formula & symmetry & system & functional & remark & result \\
\hline
orthorhombic lanthanum lutetium oxide LaLuO$_{3}$ & Pnma & $\mathrm{Zr_{La}}$ & r2SCAN with HSE06 band edges & - & number of unpaired spins in charge state +1 0.00; number of unpaired spins in charge state 0 1; number of unpaired spins in charge state -1 0.00; number of unpaired spins in charge state -2 1 \\
cation-ordered rocksalt Li$_{3}$NbO$_{4}$ & - & $\mathrm{Co_{Li}}$ & r2SCAN with HSE06 band edges & further charges may be stable & number of unpaired spins in charge state +4 2; number of unpaired spins in charge state +3 1; number of unpaired spins in charge state +2 0.00; number of unpaired spins in charge state +1 3; number of unpaired spins in charge state 0 2 \\
Ag2ZnIn2S5 & Cm & In vacancy, site 2a at 0.81 0 0.8 & r2SCAN with HSE06 band edges & further charges may be stable & number of unpaired spins in charge state +1 0.00; number of unpaired spins in charge state -1 0.00; number of unpaired spins in charge state -2 1; number of unpaired spins in charge state -3 0.00 \\
KS2O3 & Cc & F on O's site, site 4a at 0.12 0.06 0.44 & r2SCAN with HSE06 band edges & - & number of unpaired spins in charge state +1 0.00; number of unpaired spins in charge state 0 1; number of unpaired spins in charge state -1 0.00 \\
tetragonal aluminum nitride AlN & P4$_{2}$/mnm & $\mathrm{C_{N}}$ & r2SCAN with HSE06 band edges & - & number of unpaired spins in charge state +1 2; number of unpaired spins in charge state 0 1; number of unpaired spins in charge state -1 0.00 \\
chalcopyrite CuGaTe$_{2}$ & - & $\mathrm{V_{Te}}$ & r2SCAN+rVV10 with HSE06 band edges & further charges may be stable & number of unpaired spins in charge state +2 0.00; number of unpaired spins in charge state 0 0.00; number of unpaired spins in charge state -1 1; number of unpaired spins in charge state -2 0.00 \\
orthorhombic yttrium scandium oxide YScO$_{3}$ & Ibca & $\mathrm{Zr_{Sc}}$, direct coordinates 0.46 0 0.25, Wyckoff symbol 8c & r2SCAN with HSE06 band edges & - & number of unpaired spins in charge state +1 0.00; number of unpaired spins in charge state 0 1; number of unpaired spins in charge state -1 0.00; number of unpaired spins in charge state -2 1; number of unpaired spins in charge state -3 0.00 \\
Hf3SnO8 & P2 & Nb on Hf's site, site 1a at 0 0 0 & r2SCAN with HSE06 band edges & further charges may be stable & number of unpaired spins in charge state +1 0.00; number of unpaired spins in charge state 0 1 \\
monoclinic Cu$_{10}$S$_{13}$Te$_{4}$ & Cm & $\mathrm{Te_{Cu}}$, crystallographic site 2a located at 0, 0, 0 & r2SCAN with HSE06 band edges & - & number of unpaired spins in charge state +1 0.00; number of unpaired spins in charge state 0 1; number of unpaired spins in charge state -1 0.00 \\
SrSc2F8 & C2/m & Li on Sr's site & r2SCAN with HSE06 band edges & further charges may be stable & number of unpaired spins in charge state 0 1; number of unpaired spins in charge state -1 0.00 \\
triclinic strontium niobium oxide Sr$_{14}$Nb$_{6}$O$_{29}$ & P1 & $\mathrm{V_{Sr}}$, crystallographic site 1a located at 0.62, 0.88, 0.24 & r2SCAN with HSE06 band edges & The perfect crystal gains by a distortion that a defect or a carrier set off in another calculation, so it is probably unstable at 0 K, and these numbers are for the undistorted form & number of unpaired spins in charge state +2 0.00; number of unpaired spins in charge state +1 1; number of unpaired spins in charge state 0 0.00; number of unpaired spins in charge state -1 1; number of unpaired spins in charge state -2 0.00 \\
orthorhombic BaClO$_{2}$Sb & Cmcm & $\mathrm{V_{O}}$ & r2SCAN with HSE06 band edges & further charges may be stable & number of unpaired spins in charge state +2 0.00; number of unpaired spins in charge state 0 0.00; number of unpaired spins in charge state -1 1; number of unpaired spins in charge state -2 0.00 \\